Task: estimate the PET-OMat-S (machine-learned potential) result for Al4SbAs3 (Pm-3m, No. 221) (remark: doubtful: the cell and its end members may not have kept one structure).
Answer: formation energy referenced to the Fm-3m phases of AlAs and AlSb 50.34 meV atom⁻¹

Q: What does LDA give for Al2SbAs (P4/mmm, No. 123) (remark: doubtful: the cell and its end members may not have kept one structure)?
A: The formation energy referenced to the Fm-3m phases of AlAs and AlSb is 67.52 meV atom⁻¹.